Computed values

crystal, space group, system, method, remark, result
periclase (magnesium monoxide), -, Cr in an interstitial position (Cr_i), r²SCAN, -, Bader charge on Cr for defect charge state q = +3 1.72 e; Bader charge on Cr for defect charge state q = +2 1.24 e; Bader charge on Cr for defect charge state q = +1 0.62 e; Bader charge on Cr for defect charge state q = 0 0.11 e
clean W(110) surface, -, "reaction Si(nPr)Cl3 → SiC3H7Cl* + Cl* + Cl* (in which further bonds part too; Si(nPr)Cl3 = trichloro(propyl)silane), 1.13 nm² supercell, gas pressure 10 Pa", transition-state theory on r²SCAN+rVV10, this method missed its lab check on sticking probabilities; a lower path may exist; other bonds change too, "log10 of the site-normalized net reaction rate in s⁻¹ at 150 °C, with competing channels neglected 4.3; log10 of the site-normalized net reaction rate in s⁻¹ at 250 °C, with competing channels neglected 4.0; log10 of the site-normalized net reaction rate in s⁻¹ at 350 °C, with competing channels neglected 3.5; log10 of the site-normalized net reaction rate in s⁻¹ at 450 °C, with competing channels neglected 3.0"
amorphous oxide of Ga and Zn in the atomic ratio 1:5, -, "Ga atom (bonded to 4 O; 3.81 Å from the defect) at an O vacancy (charge +2; the missing O was bonded to 1 Ga and 3 Zn; nearest metals Zn at 2.1 Å, Zn at 2.2 Å, Zn at 2.3 Å, Ga at 2.4 Å and Zn at 3.5 Å)", HSE06 on r²SCAN geometries, such values missed their lab check; a learned potential made the glass; includes a lasting rearrangement of the glass, ⁷¹Ga quadrupole coupling constant (C_Q) 17.1 MHz
"rutile-type TiO2 with 2 substitutional N and 1 vacancy, both on the O sublattice, per 16 formula units", -, "lowest-energy configuration in the search, zero-stress geometry, symmetry Cm, a ≤ b along the parent rutile axes", LDA, not checked against measurements; undoped rutile TiO2 comes out much too soft; includes local shifts around the defects, polar displacement parallel to a averaged over titanium sites 0.019 Å; mean polar off-centring of titanium along the b axis 0.019 Å; mean polar displacement Δ_Ti along c 0.021 Å
gas-phase reaction AlHI2 → AlI + HI, -, -, transition-state theory on PBE0-D3(BJ) with Lindemann falloff, the same calculation in ωB97M-V missed its lab check on main-group rates, log10 of the rate constant in s⁻¹ at 300 °C in 100 Pa of N2 -8.8
reaction AlH2(Me-amd)* → AlH(Me-amd)* + H* on Al-terminated θ-CuAl2(001), -, "Me-amd: N,N'-dimethylacetamidinate", RPBE//rev-vdW-DF2, -, "Ea from the adsorbed reactant 0.67 eV; Ea,app (from the gas-phase reactant) 0.02 eV"
carborundum, "P6_3mc, no. 186", "substitutional As on the Si site at the (6,2) double Shockley stacking fault on the (0001) plane, polytype 4H, Zhdanov numbers along the outward normal of the Si face, net charge +1", r²SCAN (VASP), not checked against measurements; uncertain by about 0.01 eV from the potential step across the fault, energy change on moving the guest from a bulk cubic site on its lower-energy side of the polar fault to the site nearest the fault plane (negative if bound) 0.088 eV; energy change on moving the guest from a bulk cubic site on its lower-energy side of the polar fault to the lowest-energy site near the fault (negative if bound) 0.023 eV
monoclinic hafnium dioxide, "P2_1/c, no. 14", "Co replacing Hf (CoHf), charge +1, spin 1, about C1 symmetry, nucleus: O with 1 Co at 1.89 Å and 3 Hf at 2.18 to 2.30 Å, 1.89 Å from the atom with the most spin", DD-PBE0 on HSE06 geometries, "a lower, rearranged state exists; the ground state is unsure", isotropic hyperfine parameter a for ¹⁷O 3.87 MHz; ¹⁷O anisotropic hfi parameter (A∥ − a)/2 5.94 MHz; ¹⁷O CQ -6.76 MHz; site spin magnetisation (Voronoi-cell integration) -0.071 electrons